Computed values

hydroxylated α-Al2O3(1-102) surface, 4.1 terminal OH groups and 4.1 bridging OH groups per nm², ordered monolayer of the silanetriol C18H40O3Si (O-H* + R-Si(OH)3 → O-Si(OH)2R* + H2O, R = octadecyl), grafting density 4.11 molecules/nm², 1 per simulation cell
functional: rev-vdW-DF2
remark: this kind of calculation missed its lab check; such changes were mostly too negative; the silanes aren't cross-linked
work function change upon coating (vacuum level shift, no band bending): -0.14 eV

clean platinum (111) surface, ordered monolayer of the phosphonic acid C12H11O3P (R-PO(OH)2 → RPO3H* + ½ H2, R = biphenyl-4-yl), grafting density 5 molecules/nm², 2 per simulation cell
functional: BEEF-vdW on rev-vdW-DF2 geometries
remark: this kind of calculation missed its lab check; such changes were mostly too negative; includes a rearrangement of the surface
work function change upon coating: -2.54 eV

pristine AlN(10-10), ordered monolayer of the phosphonic acid C10H6F17O3P (R-PO(OH)2 → RPO3H* + H*, R = 1H,1H,2H,2H-perfluorodecyl, H* on a surface anion), grafting density 2.16 molecules/nm², 1 per simulation cell
functional: rev-vdW-DF2
remark: this kind of calculation missed its lab check; such changes were mostly too negative; protons moved, so the layer isn't quite the equation's product
work function change upon coating (vacuum level shift, no band bending): 1.35 eV

pristine (010) surface of β-Ga2O3, ordered monolayer of the amine C6H7N (R-NH2 → RNH2*, R = phenyl), grafting density 1.46 molecules/nm², 1 per simulation cell
functional: BEEF-vdW on rev-vdW-DF2 geometries
remark: this kind of calculation missed its lab check; such changes were mostly too negative
work function change upon coating (vacuum level shift, no band bending): -1.59 eV

clean (001) surface of monoclinic ZrO2, ordered monolayer of the amine C18H39N (R-NH2 → RNH2*, R = octadecyl), grafting density 2.48 molecules/nm², 2 per simulation cell
functional: r2SCAN+rVV10 on rev-vdW-DF2 geometries
remark: this kind of calculation missed its lab check; such changes were mostly too negative; the surface may rebuild to a lower form; includes a rearrangement of the surface
work function change upon coating (vacuum level shift, no band bending): -1.54 eV

pristine RuO2(110), ordered monolayer of the amine C18H39N (R-NH2 → RNH2*, R = octadecyl), grafting density 2.55 molecules/nm², 1 per simulation cell
functional: optB88-vdW on rev-vdW-DF2 geometries
remark: this kind of calculation missed its lab check; r2SCAN+rVV10's magnetism here may be an artefact; such changes were mostly too negative; noisy by about 0.05 eV; without spin, though the layer may be magnetic
work function change upon coating: -1.79 eV

pristine ZrN(100), ordered monolayer of the phosphonic acid C18H39O3P (R-PO(OH)2 → RPO3H* + ½ H2, R = octadecyl), grafting density 3.82 molecules/nm², 2 per simulation cell
functional: r2SCAN+rVV10 on rev-vdW-DF2 geometries
remark: this kind of calculation missed its lab check; such changes were mostly too negative
work function change upon coating: 0.37 eV

bare Al(111), ordered monolayer of the phosphonic acid C8H19O3P (R-PO(OH)2 → RPO3* + H2, R = octyl), 3.63 molecules per nm², 1 per cell
functional: rev-vdW-DF2
remark: this kind of calculation missed its lab check; such changes were mostly too negative; a thicker slab binds a little more weakly
work function change upon coating: -1.16 eV

bare Ag(111), ordered monolayer of C6H6O (R-OH → RO* + ½ H2, R = phenyl), 3.47 molecules per nm², 1 per cell
functional: rev-vdW-DF2
remark: this kind of calculation missed its lab check; such changes were mostly too negative
work function change upon coating: -0.06 eV

bare rutile SnO2(110), ordered monolayer of the carboxylic acid C12H24O2 (R-COOH → RCOO* + H*, R = undecyl, H* on a surface anion), grafting density 4.66 molecules/nm², 2 per simulation cell
functional: r2SCAN+rVV10 on rev-vdW-DF2 geometries
remark: this kind of calculation missed its lab check; sensitive to the slab's thickness; such changes were mostly too negative; not every molecule is bonded to the surface; protons moved, so the layer isn't quite the equation's product
work function change upon coating (vacuum level shift, no band bending): -2.14 eV

pristine GaN(10-10), ordered monolayer of the carboxylic acid C7H6O2 (R-COOH → RCOO* + H*, R = phenyl, H* on a surface anion), grafting density 4.06 molecules/nm², 2 per simulation cell
functional: optB88-vdW on rev-vdW-DF2 geometries
remark: this kind of calculation missed its lab check; such changes were mostly too negative
work function change upon coating (vacuum level shift, no band bending): -1.29 eV